DFT results

amorphous In-Ga-Zn oxide (In:Ga:Zn = 2:3:1), Ga atom (bonded to 4 O; 3.35 Å from the defect) at interstitial H (charge -1; as H on metal; nearest metals Ga at 1.6 Å, In at 1.9 Å, Ga at 2.9 Å, In at 3.3 Å and Ga at 3.4 Å) | HSE06 on r2SCAN geometries (remark: such values missed their lab check; a learned potential made the glass; usually not the lowest form at this charge; includes a lasting rearrangement of the glass) | quadrupole coupling C_Q of ⁷¹Ga 31.4 MHz
amorphous Ga-Zn oxide (Ga:Zn = 2:1), Ga atom (with a share of the trapped electrons; neighbours O at 1.87, 1.91 and 1.91 Å; nearest metal Ga at 2.52 Å; 2.47 Å from the defect) at interstitial H (charge -1; as a hydroxyl; nearest metals Zn at 2.3 Å, Ga at 2.5 Å, Ga at 3.1 Å, Zn at 3.4 Å and Ga at 3.4 Å) | r2SCAN meta-GGA (remark: such values missed their lab check; a learned potential made the glass; metals trap two of the electrons) | quadrupole coupling C_Q of ⁷¹Ga -16.7 MHz | field-gradient asymmetry η 0.57
gallium zinc oxide (amorphous, 5 Ga per 1 Zn), Ga atom (bonded to 4 O; 3.88 Å from the defect) at an O vacancy (charge 0; the missing O was bonded to 3 Ga; nearest metals Ga at 1.6 Å, Ga at 1.6 Å, Ga at 2.9 Å, Zn at 3.7 Å and Ga at 3.7 Å) | LAK on r2SCAN geometries (remark: such values missed their lab check; a learned potential made the glass) | quadrupole coupling C_Q of ⁷¹Ga 11.3 MHz
amorphous Ga2O3, Ga atom (bonded to 4 O; to 5 O without the defect; 2.27 Å from the defect) at an O vacancy holding two H (charge +2; as one H on metal and a hydroxyl; the missing O was bonded to 3 Ga; nearest metals Ga at 1.9 Å, Ga at 2.3 Å, Ga at 2.5 Å, Ga at 2.7 Å and Ga at 2.9 Å) | r2SCAN meta-GGA (remark: such values missed their lab check; a learned potential made the glass) | quadrupole coupling C_Q of ⁷¹Ga 23.8 MHz | field-gradient asymmetry η 0.28
gallium zinc oxide (amorphous, 1 Ga per 5 Zn), Ga atom (bonded to 4 O at 1.82 to 1.88 Å) (the lower in coupling of 2 such), defect-free, quenched sample 7 | r2SCAN with semicore states (remark: such values missed their lab check; a learned potential made the glass) | quadrupole coupling C_Q of ⁷¹Ga 10.5 MHz
amorphous mixed oxide of indium, gallium and zinc in the atomic proportions 1:2:1, Ga atom (bonded to 4 O at 1.84 to 1.91 Å), defect-free, quenched sample 5 | LAK on r2SCAN geometries (remark: such values missed their lab check; a learned potential made the glass) | quadrupole coupling C_Q of ⁷¹Ga 23.9 MHz
gallium zinc oxide (amorphous, 1 Ga per 1 Zn), Ga atom (bonded to 4 O at 1.80 to 1.90 Å), defect-free, quenched sample 5 | r2SCAN with semicore states (remark: such values missed their lab check; a learned potential made the glass) | quadrupole coupling C_Q of ⁷¹Ga 17.5 MHz
amorphous mixed oxide of indium, gallium and zinc in the atomic proportions 1:3:2, Ga atom (bonded to 4 O at 1.81 to 1.88 Å) (the highest in coupling of 3 such), defect-free, quenched sample 6 | r2SCAN with semicore states (remark: such values missed their lab check; a learned potential made the glass) | quadrupole coupling C_Q of ⁷¹Ga 21.1 MHz